* Ba2ZrTiO6 (P4mm): PBEsol (remark: doubtful) hole mass (harmonic mean over directions) 1.237 m_e
* Si₂P₂S (Cmc2₁, #36): PBE hole mass (harmonic mean over directions) 0.449 m_e
* SnGeSeTe (P21/m): rev-vdW-DF2 hole mass (harmonic mean over directions) 0.346 m_e
* Al₄YN₅ (Immm, #71): PBEsol hole mass (harmonic mean over directions) 0.450 m_e